Simulation summary

r²SCAN run on Co3NiSe8 [C2/m] (remark: doubtful: it includes the strain energy of another functional's geometry) finished: formation energy = -0.31 eV/atom
HSE run on tetragonal Na₂CrO₄ [I-42m] finished: formation energy = -1.76 eV/atom [measured: Na2CrO4 (Cmcm): formation enthalpy -1342.2 kJ/mol (298 K)]